DFT results

Pt3Ta [P21/m] was studied in DFT-r2SCAN, where its current spin polarization P (majority minus minority) equals 0.0 %, its minimum plasma frequency over all directions equals 2.00 eV, its ωp (maximum over directions) equals 3.00 eV, its resistivity–mean free path product equals 28.4 10⁻¹⁶ Ω m², its resistivity × electron MFP, best axis equals 22.9 10⁻¹⁶ Ω m² and its ρλ along the worst axis equals 45.6 10⁻¹⁶ Ω m².
IrBaP [P213] was studied in DFT-r2SCAN, where its current spin polarization P (majority minus minority) equals 0.0 %, its minimum plasma frequency over all directions equals 2.41 eV, its ωp (maximum over directions) equals 2.41 eV, its resistivity–mean free path product equals 37.8 10⁻¹⁶ Ω m², its resistivity × electron MFP, best axis equals 37.8 10⁻¹⁶ Ω m² and its ρλ along the worst axis equals 37.8 10⁻¹⁶ Ω m².
WTaTe [P4/nmm] was studied in DFT-r2SCAN, where its current spin polarization P (majority minus minority) equals 0.0 %, its minimum plasma frequency over all directions equals 1.49 eV, its ωp (maximum over directions) equals 4.41 eV, its resistivity–mean free path product equals 18.1 10⁻¹⁶ Ω m², its resistivity × electron MFP, best axis equals 13.0 10⁻¹⁶ Ω m² and its ρλ along the worst axis equals 85.1 10⁻¹⁶ Ω m².
Within r²SCAN+rVV10, RuMg2Y2 [I4/mmm] is found to have a current spin polarization P (majority minus minority) of 0.0 %, an rms Fermi velocity of 6.20 10⁵ m/s, a minimum plasma frequency over all directions of 4.09 eV, a resistivity–mean free path product of 16.1 10⁻¹⁶ Ω m², a resistivity × electron MFP, best axis of 11.5 10⁻¹⁶ Ω m² and a ρλ along the worst axis of 20.0 10⁻¹⁶ Ω m².